monoclinic Re2NbTi (C2/m, monoclinic) by LAK -> density of states within about 0.4 eV of the Fermi energy 0.569 states/eV per atom